Calculated properties

crystal	symmetry	system	theory	remark	result	experiment
FrRb2Ag3P2	R-3m	-	MS0	doubtful	hole mass (harmonic mean over directions) 0.711 m_e	-
Ba2SrO3	Immm	-	LDA	-	volume 19.0 Å³ per atom	-
ScIn2AlN4	P2/m	-	HSE06	-	mean electron effective mass 0.19 electron masses	-
Rb2LiRhBr6	P-3m1	+3% uniaxial strain along [11-20], other dimensions held	r²SCAN	-	energy relative to the unstrained cell 2.206 meV/atom; uniaxial stress, positive in tension 0.724 GPa	-
Ca3MgPBiI2	Pm	-	PBEsol	-	mean electron effective mass 0.41 electron masses	-
Hf4AgGaN2	P-6m2	-	LDA	doubtful: it includes the strain energy of another functional's geometry	formation energy -1.21 eV per atom	-
AuSn2	R-3m	+2.25% shear strain between [11-20] and [0001]	SOGGA	-	calculated band gap 0.00 eV	unstrained AuSn2 (Pbca): band gap = 0 eV (a metal, no gap)
strontium nitride hydride	P-3m1	-	HSE06	-	calculated smallest direct gap 2.729 eV	-
AgCuAl2S4	I-42m	-	PBEsol	-	elastic Debye temperature 332.4 K	-
SrRuIrSe6	P312	-	PBEsol+SOC	-	density of states within about 0.2 eV of the Fermi level 0.476 states/eV per atom	-
Ba2Fe2OS2F2	I4/mmm	-	r²SCAN	-	net magnetic moment 0.89 μB per atom	-
LiRhS2	P-3m1	-	PBEsol+SOC	-	hole mass (harmonic mean over directions) 1.178 m_e	-